Calculated properties

When Cl6PtRa (space group R-3m, no. 166) is calculated with r²SCAN, the atomic volume is 26.7 Å3/atom. When B6Sc2Ti (space group P6/mmm, no. 191) is calculated with MACE-MPA-0 (machine-learned potential), the atomic volume is 9.6 Å3/atom. When WV3Se8 (space group Cm) is calculated with rVV10, the atomic volume is 20.9 Å3/atom. When CaMgO8Ti4 (space group Amm2, no. 38) is calculated with PBEsol, the atomic volume is 10.1 Å3/atom. When AuZn2Zr (space group Cmcm, no. 63) is calculated with r²SCAN, the atomic volume is 16.9 Å3/atom. When Cu3RuY4 (space group P4/mmm, no. 123) is calculated with PET-OMat-S (machine-learned potential), the atomic volume is 20.6 Å3/atom. We ran SevenNet-l3i5 (machine-learned potential) on VNi2Zn3 (space group P4/mmm) and found that its atomic volume is 12.6 Å3/atom. When N2OTi2 (space group Cmc21, no. 36) is calculated with r²SCAN, the atomic volume is 16.4 Å3/atom.